Computed values

Ti-Nb-Co compound TiNbCo2 in P4/mmm by r2SCAN -> imaginary part of the dielectric constant due to interband transitions at 3 eV 26, imaginary part of the dielectric constant due to interband transitions at 5 eV 10
LaAgOS in P4bm by r2SCAN -> bulk modulus 73.4 GPa
Pd-Ag compound PdAg3 in Pm-3m by r2SCAN -> unscreened Drude ħω_p 7.41 eV, plasmonic quality factor −ε1/ε2 at 633 nm 0.88, fraction of incident sunlight absorbed by an opaque specimen 30 %, T_vis of a 10 nm film 39 %, ⟨ε2^inter⟩ (800–2500 nm) 8.1
zirconium niobium gallium nitride (Zr4Nb2Ga3N3) in C2/c by r2SCAN -> density of states at the Fermi level 0.44 per eV per atom
WNi12Ge3 in P4/mmm by r2SCAN -> closest Ni–Ge contact distance 2.46 Å, dNN(Ni–Ni) 2.50 Å, closest W–Ni contact distance 2.51 Å
Zr-Rh-Al compound Zr2Rh2Al in Immm by r2SCAN -> shear modulus G 42.9 GPa, modulus of elasticity in tension 118 GPa, negative ratio of transverse to axial strain 0.38, ρ 7.75 g/cm³, bulk modulus 162 GPa, universal elastic anisotropy index 1.8
MnSbSe in P21/c by r2SCAN -> calculated VBM–CBM gap 0.00 eV
Ta-W-Mo compound TaW2Mo in Imm2 by r2SCAN -> mean net atomic charge of Ta from Bader analysis 0.73 e, mean net atomic charge of W from Bader analysis -0.33 e, mean net atomic charge of Mo from Bader analysis -0.07 e